First-principles data

At the PET-OMat-S (machine-learned potential) level, Al2 Fe1 La3 O9 in P4/mmm (+2.4% (001) biaxial strain, out-of-plane dimension fixed) shows an energy relative to the unstrained cell of 10.28 meV/atom and a mean in-plane stress, positive in tension of 5.685 GPa.